methylated a-SiO$_{2}$ representing SiOCH, with surface densities of 2.8 nm⁻² for Si-CH$_{3}$ and 1.4 nm⁻² for OH, SiH2I2 adsorbed on a full inhibitor layer of (dimethylamino)trimethylsilane (bound by SiMe3(NMe2) + H* → SiC3H9* + C2H7N; 0.7 per nm²), 1.45 nm² cell by rev-vdW-DF2//r²SCAN+rVV10 (remark: not checked against measurements; one patch of a glass that a learned potential made; the slab may have a lower form) -> non-dissociative adsorption energy (negative if bound) -0.48 eV
amorphous Al$_{2}$O$_{3}$ film surface with an areal OH density of 7.2/nm², Mo(CO)6 adsorbed on a full inhibitor layer of methanesulfonic acid (bound by MeSO3H + OH* → CH3SO3* + H2O; 3.6 per nm²), 1.11 nm² cell by optB88-vdW//r²SCAN+rVV10 (remark: not checked against measurements; one patch of a glass that a learned potential made; the slab has a lower form) -> non-dissociative adsorption energy (negative if bound) -0.65 eV
bare TiN(100), tricarbonyl(trimethylenemethane)ruthenium adsorbed on a full inhibitor layer of butylphosphonic acid (bound by BuPO3H2 → PC4H10O3* + ½ H2; 5.6 per nm²), 1.78 nm² cell by rev-vdW-DF2//r²SCAN+rVV10 (remark: not checked against measurements; its electronic state is in doubt) -> non-dissociative adsorption energy (negative if bound) -0.31 eV
amorphous HfO2 with 6.7 OH per nm², (cyclopentadienyl)tris(dimethylamido)hafnium adsorbed on a full inhibitor layer of aniline (bound by aniline + OH* → C6H6N* + H2O; 4.2 per nm²), less one molecule per cell,, 1.19 nm² cell by ωB97M-V//r²SCAN+rVV10 (remark: not checked against measurements; one patch of a glass that a learned potential made) -> non-dissociative adsorption energy (negative if bound) -0.94 eV
bare Cu(110) slab, butanethiol adsorbed, 1.08 nm² cell by r²SCAN+rVV10 -> non-dissociative adsorption energy (negative if bound) -1.38 eV
bare Ru(0001) slab, H2O adsorbed on a full inhibitor layer of acetic acid (bound by AcOH → C2H3O2* + ½ H2; 7.6 per nm²), 1.57 nm² cell by RPBE//r²SCAN+rVV10 (remark: r2SCAN+rVV10 missed its lab check on layers' densities and losses; includes a rearrangement of the surface) -> non-dissociative adsorption energy (negative if bound) 0.76 eV
amorphous TiO2 with 4.1 OH per nm², carrying the product of O-H* + MoF6 → O-MoF5* + HF (with that O pulled off the surface in the product's settled form), H2 adsorbed, 1.46 nm² cell by ωB97M-V//r²SCAN+rVV10 (remark: not checked against measurements; one patch of a glass that a learned potential made; the precursor's own reaction is doubtful; the reference surface relaxed to a lower form) -> non-dissociative adsorption energy (negative if bound) -0.03 eV
bare W(110), (tert-butylimido)tris(dimethylamido)tantalum adsorbed on a full inhibitor layer of butanethiol (bound by BuSH → C4H9* + S* + ½ H2; 2.7 per nm²), 1.48 nm² cell by optB88-vdW//r²SCAN+rVV10 (remark: not checked against measurements) -> non-dissociative adsorption energy (negative if bound) -1.16 eV
Mo native oxide, modeled as a-MoO$_{3}$ with 4.1 OH/nm², H2O adsorbed on a full inhibitor layer of acetylacetone (enol) (bound by Hacac + OH* → C5H7O2* + H2O; 4.1 per nm²), 1.46 nm² cell by rev-vdW-DF2//r²SCAN+rVV10 (remark: r2SCAN+rVV10 missed its lab check on layers' densities and losses; includes a rearrangement of the surface; one patch of a glass that a learned potential made; the inhibitor has turned some surface atoms into loose molecules, and may etch) -> non-dissociative adsorption energy (negative if bound) -0.89 eV
bare Mo(110) slab, tetrakis(dimethylamido)hafnium adsorbed on a full inhibitor layer of pyridine (bound by pyridine → C5H4N* + ½ H2; 4.6 per nm²), 1.54 nm² cell by rev-vdW-DF2//r²SCAN+rVV10 (remark: not checked against measurements) -> non-dissociative adsorption energy (negative if bound) -0.60 eV
disordered RuO$_{2}$/Ru(0001) with 3.8 OH nm⁻², a stand-in for ruthenium's native oxide, tricarbonyl(trimethylenemethane)ruthenium adsorbed on a full inhibitor layer of acetic acid (bound by AcOH + OH* → C2H3O2* + H2O; 3.8 per nm²), 1.57 nm² cell by optB88-vdW//r²SCAN+rVV10 (remark: not checked against measurements; its electronic state is in doubt; one patch of a glass that a learned potential made) -> non-dissociative adsorption energy (negative if bound) -1.01 eV
amorphous Si$_{3}$N$_{4}$ with surface densities of 4.3 NH$_{2}$ and 4.3 NH per nm², SiH3(NSi2H6) adsorbed, 1.16 nm² cell by optB88-vdW//r²SCAN+rVV10 (remark: not checked against measurements; one patch of a glass that a learned potential made; the slab has a lower form) -> non-dissociative adsorption energy (negative if bound) -0.81 eV
clean TiSi$_{2}$(001) with the C54 structure, HfCl4 adsorbed on a full inhibitor layer of ethanol (bound by EtOH → C2H5O* + H*; 5.1 per nm²), less one molecule per cell,, 1.57 nm² cell by rev-vdW-DF2//r²SCAN+rVV10 (remark: not checked against measurements; the slab has a lower form) -> non-dissociative adsorption energy (negative if bound) -0.50 eV
AlN(0001), with NH2 on three in four of the top Al atoms and NH3 on the rest, carrying the product of Mo(CO)6 → Mo(CO)5* + CO, H2 adsorbed, 1.00 nm² cell by optB88-vdW//r²SCAN+rVV10 (remark: not checked against measurements; the polar slab has an unscreened field) -> non-dissociative adsorption energy (negative if bound) -0.12 eV
W native oxide, modeled as a-WO$_{3}$ with 4.1 OH/nm², tricarbonyl(trimethylenemethane)ruthenium adsorbed on a full inhibitor layer of butylphosphonic acid (bound by BuPO3H2 + OH* → PC4H10O3* + H2O; 1.4 per nm²), less one molecule per cell,, 1.46 nm² cell by HSE06-D3(BJ)//r²SCAN+rVV10 (remark: not checked against measurements; one patch of a glass that a learned potential made) -> non-dissociative adsorption energy (negative if bound) -0.86 eV
clean TiC(100), H2 adsorbed, 1.21 nm² cell by r²SCAN+rVV10 (remark: not checked against measurements) -> non-dissociative adsorption energy (negative if bound) -0.16 eV
hydroxylated monoclinic ZrO2(-111), with 4.5 bridging OH per nm², (cyclopentadienyl)trimethoxohafnium adsorbed, 1.33 nm² cell by ωB97M-V//r²SCAN+rVV10 (remark: not checked against measurements; includes a rearrangement of the surface) -> non-dissociative adsorption energy (negative if bound) -3.74 eV
wurtzite-type CoO(0001) surface with a bridging OH coverage of 5.7 nm⁻² (model of the native oxide of Co), butanethiol adsorbed, 1.40 nm² cell by optB88-vdW//r²SCAN+rVV10 (remark: not checked against measurements; includes a rearrangement of the surface; this method nearly closes the oxide's gap) -> non-dissociative adsorption energy (negative if bound) -1.26 eV
clean NiAl(110), bis(cyclopentadienyl)ruthenium adsorbed, 0.92 nm² cell by r²SCAN+rVV10 (remark: not checked against measurements) -> non-dissociative adsorption energy (negative if bound) -0.65 eV